DFT results

Task: estimate the transition-state theory on rev-vdW-DF2//r2SCAN+rVV10 (no better than guessing on published processes) result for the initial uptake of MoO2Br2 after the inhibitor acetylacetone (enol) (100 Pa; a full layer wherever it stays) on bare Mo(110) versus amorphous Si3N4 with 4.3 NH2 and 4.3 NH per nm² (precursor at 10 Pa) (remark: this method missed its lab check on sticking probabilities; first steps on ideal surfaces, not a film's selectivity; one patch of a glass that a learned potential made; the limits are for a further step that takes 1 s or no time; the slab has a lower form; this approach missed its lab check on selectivity; uptake on Mo(110) is rough).
Answer: lower limit of log10 of the uptake-rate ratio Mo(110)/Si3N4 at 250 °C -10.0, lower limit of log10 of the uptake-rate ratio Mo(110)/Si3N4 at 400 °C -11.8, lower limit of log10 of the uptake-rate ratio Mo(110)/Si3N4 at 550 °C -12.7, upper limit of log10 of the uptake rate on Mo(110) over that on Si3N4 at 250 °C -7.0, upper limit of log10 of the uptake rate on Mo(110) over that on Si3N4 at 400 °C -6.4 and upper limit of log10 of the uptake rate on Mo(110) over that on Si3N4 at 550 °C -5.8